Calculations on IrPd₂Ni₃Si₃ [Amm2, orthorhombic] with PET-OMat-S (machine-learned potential) yield a transverse wave speed cT in a polycrystalline solid of 2.668 km/s and an elastic Debye temperature θD of 382.8 K. With DFT-PBEsol, we obtain for Fe substituting for Ni in hexagonal NiSe [P63/mmc] (1 in 16) an a-axis lattice constant of 3.648 angstrom, a unit cell dimension c of 5.109 angstrom, an average distance from the dopant site to its 8 nearest neighbors of 2.472 angstrom and a relative change in mean atomic volume of -0.107 %. Calculations on Tl₃VSe₄ [I4̄3m, cubic] with DFT-PBEsol yield an enthalpy of formation of -0.48 eV atom⁻¹. With DFT-PBEsol, we obtain for the RhCuF₈(100) surface [Imm2, orthorhombic] (9.3 Å slab) (remark: doubtful: it includes the strain energy of another functional's geometry) a specific surface energy of 0.95 J/m². Calculations on the tungsten digermanide(100) surface [I4/mmm, tetragonal] (5.0 Å slab) with DFT-PBE yield a workfunction of 4.67 eV. Calculations on a sheet of TiOCl [Pmmn] (2 layers) with DFT (r2SCAN) (remark: doubtful) yield a workfunction of 5.10 eV. With rSCAN, we obtain for Ge(Si) in B27 titanium monosilicide (25% Ge-doped) a DOS near EF (about ±0.4 eV) of 0.371 states/eV per atom. With DFT-PBE, we obtain for SnSi₂CGe₂ [Imm2, orthorhombic] a mean atomic volume of 19.7 A^3/atom. With DFT-PBEsol, we obtain for the YScN₂(110) surface [P4/mmm, tetragonal] (7.0 Å slab) a specific surface energy of 1.09 J/m². With rev-vdW-DF2, we obtain for In(Sn) (3-fold site) in Sn₂CGe [R3m, rhombohedral] (sublattice concentration 1/14) (remark: doubtful: it includes the strain energy of another functional's geometry) a substitutional energy of -0.38 eV. Calculations on a (101̄0) slab of breithauptite (nickel antimonide) (3.4 Å slab) with DFT-PBE yield a specific surface energy of 0.77 J/m². With DFT-PBE, we obtain for a sheet of Hf2ZrS4Te2 a valence band maximum below the vacuum level of 5.53 eV. Calculations on a sheet of 1T-HfSe2 [P-3m1] (1 layer) with DFT (LDA) yield a CBM depth below vacuum of 5.15 eV. With PBE+D3(BJ), we obtain for a nanosheet of bismuth telluride iodide [P3m1, trigonal] (3-layer slab) (remark: doubtful) a CBM depth below vacuum of 3.83 eV. Calculations on Si(Ga) (next to 1 In and 3 Te) in InGaSeTe [P3m1, trigonal] (sublattice concentration 1/8) with PBE+D3(BJ) yield a substitutional energy of 1.39 eV. Calculations on Sc(Nb) in Nb₂CP [P6₃/mmc, hexagonal] (sublattice concentration 1/16) with rSCAN yield a DOS near EF (about ±0.4 eV) of 0.296 states/eV per atom. With DFT-PBEsol, we obtain for the Pt₃NiSi₄(010) surface [P2₁/m, monoclinic] (7.1 Å slab) a workfunction of 4.80 eV. With DFT-PBEsol, we obtain for the Mg₃SSeTe(112̄0) surface [P3m1, trigonal] (6.4 Å slab) a calculated bandgap energy of 2.28 eV. With DFT (LDA), we obtain for the Ge₃SSeTe(112̄0) surface [P3m1, trigonal] (5.9 Å slab) (remark: doubtful: it includes the strain energy of another functional's geometry) a specific surface energy of 0.51 J/m². Calculations on the In₄GaPAs₄(010) surface [Imm2, orthorhombic] (8.4 Å slab) with DFT-PBE yield a CBM depth below vacuum of 3.96 eV. Calculations on B₃P₂N [Cmc2₁, orthorhombic] with DFT-PBEsol yield an ε(0) of 9.4. With DFT-PBE, we obtain for Te(S) (site 2 of 5) in Cd₂HgZn₂S₅ [Cm, monoclinic] (sublattice concentration 1/15) an a-axis lattice constant of 7.084 angstrom, a b of 4.091 angstrom, a unit cell dimension c of 17.01 angstrom, an average distance from the dopant site to its 4 nearest neighbors of 2.709 angstrom and a relative change in mean atomic volume of 2.384 %. Calculations on P substituting for B in hexagonal ReB2 [P63/mmc] (1 in 16) with DFT-PBEsol (remark: doubtful: it includes the strain energy of another functional's geometry) yield a substitutional energy of 1.34 eV. Calculations on the zincblende cadmium telluride(110) surface [F4̄3m, cubic] (6.9 Å slab) with PET-OMAD-S (machine-learned potential) yield a specific surface energy of 0.28 J/m².